Calculated properties

formula; symmetry; system; functional; remark; heat of formation [eV atom⁻¹]
CrGaSe3; P21/m; spins ferromagnetic; hybrid DFT (HSE06); doubtful: it includes the strain energy of another functional's geometry; -0.75
Pt10CuNi; P2/m; -; PET-OMat-S (machine-learned potential); -; -0.01
Cr4NiGaS8; F-43m; -; TM; doubtful: it includes the strain energy of another functional's geometry; -0.76
TaW6Co; P4/mmm; -; BLYP; doubtful: it includes the strain energy of another functional's geometry; 0.11
Ti2TaNbCu2Al10; I4/mmm; -; GAM; -; -0.25
Cd3Mg3Se2Te4; Cm; -; SCAN+rVV10; doubtful: it includes the strain energy of another functional's geometry; -0.79
TiTaS2Se2; C2/m; -; DFT (LDA); doubtful: it includes the strain energy of another functional's geometry; -1.21
SrCd2P2; P-3m1; -; MS2; doubtful: it includes the strain energy of another functional's geometry; -0.60
In4N2PAs; Cm; -; WC; doubtful: it includes the strain energy of another functional's geometry; 0.03
In2GeO; I-42d; -; DFT (PBEsol); -; -0.47
As2S2Te; R3m; -; optPBE-vdW; -; -0.13
Ca8Pd5AuZn2; Fmm2; Fmm2 ordering, 50% unlike pairs; r²SCAN+SOC; doubtful: it includes the strain energy of another functional's geometry; -0.61
Li2MgPbS4; I-4; -; DFT (PBEsol); -; -0.91
BaMn2Sn2; I4/mmm; -; vdW-DF-cx; -; -0.17
Cd2HgSe3; Imm2; -; PBEsol+D3; doubtful: it includes the strain energy of another functional's geometry; -0.40
MnCo2B4; Immm; -; PET-OMat-S (machine-learned potential); -; -0.34